Calculated properties

With r²SCAN with HSE06 band edges, we obtain for substitutional F on the O site (FO) in orthorhombic perovskite CoO3Y (site 8d at 0.2 0.55 0.69, in equilibrium with the phases into which the crystal would decompose) a formation energy (EF = Eg/2) of 0.85 eV. With r²SCAN+rVV10 with HSE06 band edges, we obtain for a Cd vacancy (VCd) in Ag2CdGeSe2Te2 [C2, no. 5] (in the growth that favours it most) a formation energy (EF = Eg/2) of 1.14 eV. Calculations on Ca on the Ti site (CaTi) in CaO5Ti2 [Pbam, no. 55] (site 4h at 0.12 0.64 0.5, in the growth that favours it most) with r²SCAN with HSE06 band edges yield a formation energy (EF = Eg/2) of 2.80 eV. Calculations on an O vacancy (VO) in Bi4O12Ti3 [Pc, no. 7] (site 2a at 0.57 0.46 0.67, in the growth that favours it most) with r²SCAN with HSE06 band edges (remark: further charges may be stable) yield a formation energy (EF = Eg/2) of 0.56 eV.